Computed values

[rev-vdW-DF2] Sn4S2SeTe [Pm]: ρ = 5.647 g/cc, mean NN distance = 2.743 Å, lattice constant a = 4.564 Å, unit-cell edge length b = 4.167 Å, lattice constant c = 11.53 Å, cell angle beta (conventional cell) = 90.22 deg
[PBE0@PBE] CuAu-type In0.5Ga0.5P: computed direct gap Eg,dir = 2.431 eV; vs experiment: In0.5Ga0.5P (alloy, F-43m): band gap = 1.98 eV
[GGA-PBE] RhCo3 [Cmmm]: net magnetic moment μ = 1.44 Bohr magnetons per atom
[SCAN] bismuth tellurochloride, ultrathin sheet, uniaxial strain of -1.6% parallel to the shortest primitive vector (remark: doubtful): ionization potential (IP) = 6.04 eV
[GGA-PBEsol] InAlPSb [Pmm2], uniaxial [100] strain of +2.25%: mean atomic volume = 27.2 Å^3/atom
[GFN1-xTB (tight binding)] NbMo3S8 [P-6m2] (remark: doubtful: it relaxed to a cell whose proportions differ from the given one's by over 8%): average DOS within approximately ±0.4 eV of the Fermi level = 0.227 states/eV per atom
[GGA-PBEsol] Sr2TiHfO6 [P4/mmm] (remark: doubtful): directional harmonic mean hole mass ⟨1/mh*⟩⁻¹ = 1.347 m0
[GGA-PBEsol] MgZnO2 [P4/mmm]: computed Eg = 1.39 eV; vs experiment: Mg0.5Zn0.5O (alloy): band gap = 4.5 eV (film, metastable solid solution)
[r²SCAN+D3(BJ)] α-AuO2F6, +3% (001) biaxial strain (remark: doubtful: the average over energy may be far from the value at the Fermi level itself, and can even change the other way): average DOS within approximately ±0.2 eV of the Fermi level = 0.776 states/eV per atom
[r²SCAN] HfZr2TiN4 [Pmm2], uniaxial [100] strain of +2%: average DOS within approximately ±0.2 eV of the Fermi level = 0.276 states/eV per atom, strain energy = 5.982 meV/atom, uniaxial stress (tension positive) = 8.562 GPa
[DFT-LDA] Sc3AlO6 [R-3]: directional harmonic mean hole mass ⟨1/mh*⟩⁻¹ = 2.458 m0
[r²SCAN] cubic barium zirconate, uniaxial [111] strain of +0.8%: computed direct gap Eg,dir = 3.996 eV; vs experiment: unstrained BaZrO3 (cubic perovskite, Pm-3m): smallest direct gap = 5.3 eV (Gamma-Gamma)
[PET-OMat-S (machine-learned potential)] ordered In0.5Ga0.5Te [I222]: mean atomic volume = 31.3 Å^3/atom
[GGA-PBEsol] alpha-Zr2N2S, +2.4% (11-20) biaxial strain: electron effective mass m* = 0.42 m0
[optB88-vdW] TiMo [Pm-3m]: computed Eg = 0.00 eV
[PET-OMat-S (machine-learned potential)] NaMn4O8 [R-3m]: lowest zone-center optical phonon frequency (negative if imaginary) = -354.2 cm⁻¹